Computed values

r2SCAN+rVV10 predicts that a bilayer of α-In2Se3-type Al2Se3 (fourfold side down) on α-In2Se3-type Al2Se3 (fourfold side up) with its upper layer shifted 7/12 of the cell's long diagonal from AcBbA AcCbA stacking (sites lettered from the bottom, anions in capitals, AcBbA BaAcB is at 1/3) (remark: not checked against measurements) has an energy relative to AcBbA BaAcB stacking of 7.30 meV per unit cell and a d_int (distance between the layers' facing atomic planes) of 3.474 angstrom.